HSE06 predicts that tetragonal HgBeSe2 (mercury beryllium selenide) [I-42d] (window: 50 300) has a strongest infrared line between 50 and 300 cm⁻¹ in HSE06 of 102 cm⁻¹, a strength of the strongest infrared line between 50 and 300 cm⁻¹ in HSE06 of 119 km/mol per formula unit, a strength per volume of all the infrared lines between 50 and 300 cm⁻¹ in HSE06 of 2.71 km/mol per Å³, a share of the strongest infrared line between 50 and 300 cm⁻¹ in the strength of all, in HSE06 of 8 % and a highest vibration at Γ, without the longitudinal shift, in HSE06 of 492 cm⁻¹.